Computed values

Task: estimate the PBEsol on HSE06 geometries result for substitutional Hf on the Al site next to substitutional Ti on the Al site (Hf_Al–Ti_Al) in wurtzite aluminum nitride (charge +1, spin 1/2, about Cs symmetry, nucleus: Al with 4 N at 1.87 to 1.91 Å, 2.96 Å from the atom with the most spin, mean of 2 alike).
Answer: ²⁷Al quadrupolar coupling constant 3.78 MHz and Voronoi spin population of the atom 0.004 electrons